DFT (r2SCAN) run on bulk bcc Mo without defects, ideal tension perpendicular to (110), 0 K, in-plane lattice held, zero shear strain, minimum-size cell with no slip freedom (remark: not checked against measurements) finished: theoretical tensile strength from the maximum of the normal stress–strain curve = 46.2 GPa